Simulation summary

DFT-r2SCAN predicts that Pca2₁ ZrO₂ with 6.25% Ga on cation sites and 3.12% F on anion sites (relaxed lattice parameters and positions (zero stress), one Zr₃₀Ga₂O₆₂F₂ SQS, no configurational averaging) (remark: not checked against measurements) has a lattice constant a of 5.302 Å, a lattice constant b of 5.063 Å and a lattice constant c of 5.087 Å.
DFT-r2SCAN predicts that wurtzite ZnS doped with 25% Cd on the cation sites (relaxed lattice parameters and positions (zero stress), one Zn₃₆Cd₁₂S₄₈ SQS, no configurational averaging) (remark: not checked against measurements) has a lattice constant a of 3.894 Å and a lattice constant c of 6.373 Å.
DFT (LDA) predicts that wurtzite ZnO doped with 16.7% Be on the cation sites (relaxed lattice parameters and positions (zero stress), one Zn₄₀Be₈O₄₈ SQS, no configurational averaging) (remark: not checked against measurements) has a lattice constant a of 3.097 Å and a lattice constant c of 5.011 Å.
DFT-PBEsol predicts that zinc blende AlN doped with 41.7% Sc on the cation sites (relaxed lattice parameters and positions (zero stress), one Al₂₈Sc₂₀N₄₈ SQS, no configurational averaging) has a lattice constant a of 4.572 Å.
DFT (LDA) gives wurtzite Al0.67Sc0.33N with Ga on 16.7% of the cation sites ((0001) film at +3% biaxial strain, one quasi-random Al24Sc16Ga8N48 cell) (remark: not checked against measurements) a lattice constant a of 3.347 Å and a lattice constant c of 4.751 Å.
DFT-PBEsol gives zinc blende Al₀.₈₃Sc₀.₁₇N doped with 12.5% In on the cation sites (relaxed lattice parameters and positions (zero stress), one Al₃₄Sc₈In₆N₄₈ SQS, no configurational averaging) (remark: not checked against measurements) a lattice constant a of 4.527 Å.
DFT (LDA) predicts that layered hexagonal (held flat) Al0.75Sc0.25N with Ge on 18.8% of the cation sites and compensating vacancies on 6.25% of the cation sites (stress-free, one quasi-random Al24Sc12Ge9N48 cell) (remark: not checked against measurements) has a lattice constant a of 3.384 Å and a lattice constant c of 4.268 Å.
DFT (LDA) predicts that layered hexagonal (held flat) AlN with Gd on 33.3% of the cation sites (clamped to the wurtzite phase's (0001) plane at +1% biaxial strain, one quasi-random Al32Gd16N48 cell) (remark: not checked against measurements) has a lattice constant a of 3.360 Å and a lattice constant c of 4.845 Å.
DFT-PBEsol predicts that perovskite SrTiO3 with 1 Hf for Ti in 4 formula units ((001) film clamped to the lattice of SrRuO3, space group P1, pseudocubic axes a ≤ b) (remark: not checked against measurements; functionals give different space groups; for one orientation of the dopants) has a lattice constant a of 3.900 Å, a lattice constant b of 3.900 Å, a lattice constant c of 4.002 Å, a volume per formula unit of 60.87 Å³ and a mean bond angle at the anions that join octahedra of 168.3 degrees.
DFT-r2SCAN predicts that layered hexagonal (held flat) AlN with Ge on 18.8% of the cation sites and compensating vacancies on 6.25% of the cation sites (stress-free, one quasi-random Al36Ge9N48 cell) (remark: not checked against measurements) has a lattice constant a of 3.282 Å and a lattice constant c of 4.239 Å.
DFT-HSE06 gives wurtzite GaN with P on 4.17% of the anion sites (stress-free, Ga48P2N46 cell) (remark: not checked against measurements) a lattice constant a of 3.212 Å and a lattice constant c of 5.224 Å.
DFT (LDA) gives Lu-substituted GaN in the rocksalt structure (Lu cation-site fraction 41.7%) (relaxed lattice parameters and positions (zero stress), one Ga₂₈Lu₂₀N₄₈ SQS, no configurational averaging) (remark: not checked against measurements) a lattice constant a of 4.455 Å.